DFT results

Q: What does r²SCAN give for Ca₅P₈(131) surface [#12]?
A: The IP is 4.4 eV.

Task: estimate the r²SCAN+U result for manganese(IV) fluoride(101) surface [#88].
Answer: IP 10.1 eV

Q: What does r²SCAN give for tetragonal spinel Cu₂GeO₄(110) surface?
A: The IP is 6.9 eV.

Task: estimate the r²SCAN+rVV10 result for SrSiN₂(100) surface [#14].
Answer: IP 2.3 eV

Task: estimate the r²SCAN result for the (10-10) surface of Ca2Mg(CO3)3 [P31c].
Answer: IP 5.9 eV

Task: estimate the r²SCAN result for the (111) surface of Y3ScO6 [Ia-3].
Answer: IP 5.7 eV

Q: What does r²SCAN give for RbZn₄As₃(001) surface [#123]?
A: The IP is 1.6 eV.

Q: What does r²SCAN+rVV10 give for Sb₂Se₂S(100) surface [#62]?
A: The IP is 5.4 eV.